- tetragonal La2MnPt9 (P4/mmm, #123), neutral Pt-site vacancy (V_Pt) (site 3 of 4), 24-atom supercell: AM05 electronic DOS in a window of about ±0.4 eV centered on the Fermi energy 0.687 states/eV per atom, electron spin polarization in an energy window around E_F 12.32 %, total magnetic moment per cell 8.722 μ_B, largest on-site spin moment 3.809 μ_B
- triclinic La6Ge3I5 (P-1, #2), Se-on-I substitution (Se_I) (site 2 of 3), 1/10 substitution: r2SCAN+D3(BJ)-ATM electronic DOS in a window of about ±0.4 eV centered on the Fermi energy 0.196 states/eV per atom
- triclinic NbW3Al2N6 (P1, #1), neutral C in an interstitial position (C_i), 36-atom supercell: GGA-PBEsol (remark: doubtful: it relaxed to a cell whose proportions differ from the given one's by over 8%) electronic DOS in a window of about ±0.4 eV centered on the Fermi energy 0.312 states/eV per atom
- monoclinic ZrCo3Si2 (C2/m, #12), neutral H in an interstitial position (H_i), 36-atom supercell: GGA-PBEsol electronic DOS in a window of about ±0.4 eV centered on the Fermi energy 0.683 states/eV per atom
- orthorhombic ordered RuCl2.5Br0.5 (Amm2, #38), S-on-Cl substitution (S_Cl) (site 1 of 3), 1/20 substitution: r²SCAN electronic DOS in a window of about ±0.4 eV centered on the Fermi energy 0.673 states/eV per atom
- AlB2-type VB2 (P6/mmm), Ta substituting for V, 1 in 8: GGA-PBEsol electronic DOS in a window of about ±0.4 eV centered on the Fermi energy 0.393 states/eV per atom
- 2H-tantalum(IV) selenide, Zr-on-Ta substitution (Zr_Ta), x_Zr = 4.17%: TM (remark: doubtful: the cells may differ in a second way, such as a distortion that only some of them made, so their differences needn't come from the stated change) electronic DOS in a window of about ±0.4 eV centered on the Fermi energy 0.594 states/eV per atom
- tetragonal Ti2WRu (P4/mmm, #123), neutral Ru antisite on the W site (Ru_W), 32-atom supercell: HSE electronic DOS in a window of about ±0.4 eV centered on the Fermi energy 0.587 states/eV per atom